Simulation summary

4H-CSi, complex of a Mg substitutional on Si and a Si-on-C antisite defect (MgSi–SiC), 4H polytype, charge +1, spin 1/2, on the hexagonal site of Si and the quasi-cubic site of C, about Cs symmetry, nucleus: Si with 3 C at 1.87 to 1.90 Å and 1 Si at 2.30 Å, 2.3 Å from the atom with the most spin; DD-PBE0 on HSE06 geometries (remark: this charge is never the stable one; the isotropic part lacks core polarization); isotropic ²⁹Si hyperfine parameter A_iso 9.29 MHz; ²⁹Si dipolar hyperfine coupling T (A∥ = a_iso + 2T) 0.41 MHz